Calculated properties

Compound & Case & Theory & Remark & Result \\
\hline
aqueous conversion of [Hf(C4H6NO4)(OH)3(H2O)2] (distorted octahedral, singlet, ligand bound by 1 carboxyl O, protonated at amine N) to [Hf(C4H5NO4)(OH)2(H2O)] (octahedral, singlet, ligand bound by 1 amine N and 2 carboxyl O) & balanced by liquid water; ligand, in any protonation state: L-aspartate & ωB97M-V/SMD//B3LYP-D4 with no outer waters & not checked against measurements & standard Gibbs energy change at 25 °C -8.1 kJ/mol \\
pristine molybdenum (110) substrate & surface Mo atom (bonded to 10 Mo, and to 2 C of the adsorbate; 0.1 Å above the adsorbate-free surface's top heavy atom) beside intact adsorbed RuCp2, coverage 0.89 per nm² & r2SCAN+rVV10 & partly dissociated, with a bond stretched by over 18% & shortest bond length Mo-Mo 2.64 Å; longest bond length Mo-Mo 3.17 Å; shortest bond length Mo-C (to the adsorbate) 2.28 Å; longest bond length Mo-C (to the adsorbate) 2.54 Å \\
antiparallel MgCl$_2$-on-ZrS$_2$ bilayer along the AbC AcB → AbC BaC sliding path & sites lettered from the bottom, anions in capitals, strained to a common lattice & r2SCAN+rVV10 & not checked against measurements & sliding barrier (out of AbC AcB stacking) 14.61 meV per unit cell; sliding barrier per area (out of AbC AcB stacking) 1.264 meV/Å²; sliding barrier (out of AbC BaC stacking) 7.50 meV per unit cell; peak interlayer shear stress (out of AbC AcB stacking) 278 MPa \\
a Si dangling bond (backed by three C) near the interface of SiO2 on the polar faces of 4H-SiC & 0.8 Å into the 4H-SiC from interface 1, the Si face, (0001), of 4H-SiC against SiO2, total charge 0, reaction: Si-F + H2O → Si-OH + HF & r2SCAN+rVV10 & one path at one site in one model; not checked against measurements & energy of the initial state relative to the neutral passivated site alone and H2O in the gas -0.55 eV; energy of the transition state relative to the neutral passivated site alone and H2O in the gas 2.06 eV; energy of the final state relative to the neutral passivated site alone and H2O in the gas -0.12 eV \\